compound & symmetry & functional & speed of sound (shear waves, polycrystal) [km/s] & θ$_{D}$ from the mean sound velocity [K] \\
\hline
Al2Si2SO5 & Cm & Hartree-Fock & 5.545 & 806.1 \\